* orthorhombic Ba-In compound Ba₃In₅ (Cmcm): r2SCAN plasma frequency ω_p 2.10 eV, r.m.s. Fermi speed 3.97 ×10⁵ m/s, ρλ 46.7 ×10⁻¹⁶ Ω m², minimum plasma frequency 1.66 eV, maximum plasma frequency 2.72 eV, ρ × λ (best axis) 26.7 ×10⁻¹⁶ Ω m²
* tetragonal Zr-Nb-Zn compound Zr₃NbZn₄ (P4/mmm): r2SCAN Zr 4d orbital occupancy per atom 3.5, occupied Zr 4d band centre relative to E_F -1.78 eV, Nb 4d orbital occupancy per atom 4.8, occupied Nb 4d band centre relative to E_F -1.92 eV, Zn 3d orbital occupancy per atom 9.9, occupied Zn 3d band centre relative to E_F -7.34 eV
* orthorhombic Eu(BH₄)₂ (Pbcn): r2SCAN linear pressure coefficient of E_g -67.8 meV/GPa, theoretical band gap volume deformation potential 1.51 eV, theoretical V(∂E_g^dir/∂V) 1.27 eV, d ln M/d ln V 0.01, hydrostatic bulk modulus 22.3 GPa
* triclinic Co-Ni-Rh compound Co₄NiRh (P1̄): r2SCAN mean atoms-in-molecules (AIM) basin volume for Co 10.7 Å^3, mean atoms-in-molecules (AIM) basin volume for Ni 11.0 Å^3, mean atoms-in-molecules (AIM) basin volume for Rh 14.7 Å^3
* monoclinic Li₃Er₂YSe₆ (lithium erbium yttrium selenide) (C2/m): r2SCAN shifted to the HSE06 gap (remark: 4f levels left out) theoretical blueshift of the absorption onset from the bandgap 1.18 eV, threshold energy for direct absorption of 10 per micrometer 3.65 eV, direct-transition absorption coefficient α(589 nm) 0.00 per μm, ideal solar cell efficiency for a 0.5 μm thick absorber with direct absorption only 0.6 %
* hexagonal Ca-Pd-Sn compound CaPd₂Sn (P6₃/mmc): r2SCAN size of the Pd NMR quadrupolar coupling C_Q 55.5 MHz, highest NQR transition frequency for Pd 16.7 MHz, EFG V_zz (Sn) 19.5 ×10²¹ V/m², tin electric field gradient (EFG) asymmetry parameter 0.00
* monoclinic Ca-Ag-Al compound Ca₈Ag₂Al (C2/m): r2SCAN bare intraband plasma frequency ħω_p 2.46 eV, minimum unscreened plasma energy over polarizations 2.22 eV, energy of the lowest plasmon mode 9.87 eV, plasmonic figure of merit −ε′/ε″ at 633 nm 1.0, solar-weighted absorptance of an optically thick sample 31 %, luminous transmittance of a 10 nm thick film 47 %
* CsRbCdSn (P21/m): r2SCAN shifted to the HSE06 gap zero-frequency electronic refractive index 3.17, high-frequency dielectric constant 10.0, real refractive index (589 nm) 3.74, Δn (long-wavelength limit) 0.647, optical birefringence at 589 nm 1.576, threshold energy for direct absorption of 1 per micrometer 0.84 eV
* C5H10Cl2O2 (Cc): r2SCAN+rVV10 hole effective mass at 8° from [101̄] 6.7 m₀, effective hole mass parallel to b 19 m₀, hole effective mass at 5° from [101] 38 m₀
* HfZrTiNiPd3As4 (Pm): r2SCAN mean atoms-in-molecules (AIM) basin volume for Hf 13.7 Å^3, mean atoms-in-molecules (AIM) basin volume for Zr 13.5 Å^3, mean atoms-in-molecules (AIM) basin volume for Ti 10.7 Å^3, mean atoms-in-molecules (AIM) basin volume for Ni 12.8 Å^3, mean atoms-in-molecules (AIM) basin volume for Pd 18.2 Å^3, mean atoms-in-molecules (AIM) basin volume for As 20.7 Å^3
* tetragonal Ti-Pd-Zn compound TiPdZn₆ (P4/mmm): r2SCAN small-sphere absorption in water over the 400–700 nm range 14 μm²/μm³, small-sphere absorption in water over the 700–1350 nm range 5.0 μm²/μm³
* tetragonal ordered Ni₃Sn₀.₅Si₀.₅ (P4/mmm): r2SCAN theoretical E_g 0.00 eV
* monoclinic Pr₂CoPtO₆ (praseodymium cobalt platinum oxide) (P2₁/c): r2SCAN+U shifted to the HSE06 gap (remark: 4f levels left out) threshold energy for direct absorption of 1 per micrometer 3.64 eV, theoretical blueshift of the absorption onset from the bandgap 0.35 eV, threshold energy for direct absorption of 10 per micrometer 3.84 eV, direct-transition absorption coefficient α(589 nm) 0.00 per μm, ideal solar cell efficiency for a 0.5 μm thick absorber with direct absorption only 0.8 %
* monoclinic InV₂O₆ (indium vanadium oxide) (C2): r2SCAN+U In 5s orbital occupancy per atom 0.5, occupied In 5s band centre relative to the VBM -6.54 eV, In 5p orbital occupancy per atom 0.6, occupied In 5p band centre relative to the VBM -5.13 eV, V 3d orbital occupancy per atom 2.8, occupied V 3d band centre relative to the VBM -4.37 eV
* Ni24Pt5 (I-43m): r2SCAN modulus of the Ni atomic spin moment with SO coupling 0.82 Bohr magnetons, modulus of the Pt atomic spin moment with SO coupling 0.22 Bohr magnetons, total spin magnetization with SOC 19.16 μB per formula unit
* Ni2Rh3Pt4 (C2/m): r2SCAN E_form -0.05 eV per atom
* orthorhombic Ca-Ir-Zn compound CaIr₂Zn₅ (Immm), 193Ir Mössbauer parameters: r2SCAN Ir Mössbauer isomer shift with respect to iridium metal 0.83 mm/s
* Mg6Pd5Au (Cmmm): r2SCAN plasma frequency ω_p 6.94 eV, r.m.s. Fermi speed 9.19 ×10⁵ m/s, ρλ 9.73 ×10⁻¹⁶ Ω m², minimum plasma frequency 6.63 eV, maximum plasma frequency 7.17 eV, ρ × λ (best axis) 9.27 ×10⁻¹⁶ Ω m²
* tetragonal Nb-V-Rh compound NbV₅Rh₂ (P4̄m2): r2SCAN plasma frequency ω_p 3.68 eV, r.m.s. Fermi speed 3.74 ×10⁵ m/s, ρλ 14.1 ×10⁻¹⁶ Ω m², minimum plasma frequency 3.66 eV, maximum plasma frequency 3.74 eV, ρ × λ (best axis) 13.9 ×10⁻¹⁶ Ω m²
* La8Ni2Rh (C2/m): r2SCAN Ni 3d orbital occupancy per atom 8.8, occupied Ni 3d band centre relative to E_F -2.04 eV
* C8H6F8N4O8 (P21/c): r2SCAN with spin–orbit coupling band gap E_g including spin-orbit coupling (r2SCAN) 4.22 eV
* rhombohedral Cs₂MnCr₃F₁₂ (cesium manganese chromium fluoride) (R3̄m): r2SCAN+U magnetization M 0.28 μB per atom
* orthorhombic FrTl₃Br₄ (francium thallium bromide) (Cmmm): r2SCAN+rVV10 VB1–VB2 splitting 0.33 eV
* orthorhombic CaZnOS (Cmc2₁): r2SCAN E_form -2.08 eV per atom
* tetragonal Ru-Pt compound Ru₃Pt₅ (P4/mmm): r2SCAN magnetization M 0.11 μB per atom
* monoclinic KY(SeO₄)₂ (C2/m): r2SCAN K 3p orbital occupancy per atom 6.0, occupied K 3p band centre relative to the VBM -10.48 eV, Y 4d orbital occupancy per atom 1.1, occupied Y 4d band centre relative to the VBM -3.08 eV, Se 4p orbital occupancy per atom 1.4, occupied Se 4p band centre relative to the VBM -5.09 eV
* monoclinic Ba₂GeF₈ (C2/m): r2SCAN conduction-band effective mass 0.65 m₀
* BaCeGeO5 (C2/c): r2SCAN shifted to the HSE06 gap zero-frequency electronic refractive index 1.88, high-frequency dielectric constant 3.52, real refractive index (589 nm) 1.92, Δn (long-wavelength limit) 0.094, optical birefringence at 589 nm 0.102, V-number 30
* monoclinic Ho-Cu-Sn compound Ho₃Cu₄Sn₄ (C2/m): r2SCAN reflectance at 450 nm 50 %, reflectance at 550 nm 49 %, reflectance at 633 nm 48 %, reflectance at 650 nm 48 %
* monoclinic Rb₃K₂IO₆ (C2/m): HSE06 theoretical E_g 3.45 eV
* Rb4La3USe8 (R-3m): r2SCAN+rVV10 modulus of the U atomic spin moment with SO coupling 2.53 Bohr magnetons
* monoclinic Rb₂SnS₃ (rubidium tin sulfide) (C2/m): r2SCAN+rVV10 mean atoms-in-molecules (AIM) basin volume for Rb 29.5 Å^3, mean atoms-in-molecules (AIM) basin volume for Sn 18.9 Å^3, mean atoms-in-molecules (AIM) basin volume for S 38.6 Å^3